Calculated properties

formula & case & functional & remark & ²H C_Q [MHz] & quadrupolar asymmetry \\
\hline
low-density amorphous InGaZnO$_4$ (5.24 g/cm³) & H atom (neighbours Ga at 1.63 Å (which has 3 O), Zn at 1.84 Å (4 O); nearest O at 2.48 and 2.50 Å) at an O vacancy holding one H (charge -1; as H on metal; the missing O was bonded to 1 In, 1 Ga and 1 Zn; nearest metals In at 1.5 Å, Ga at 1.7 Å, Zn at 1.9 Å, Zn at 3.4 Å and Zn at 3.4 Å) & LAK on r2SCAN geometries & such values missed their lab check, which had only other elements; a learned potential made the glass; metals trap two of the electrons, and in HSE06 such forms are almost never as stable as charge +1 & 0.049 & 0.50 \\